Simulation summary

| Crystal | Space group | Case | Functional | Lowest optical phonon at the zone centre (negative if imaginary) [cm⁻¹] |
|---|---|---|---|---|
| K5AgS3 | P-62m | lattice parameters set to K5AgSe3 values | PET-MAD-S 1.6 (machine-learned potential) | 54.86 |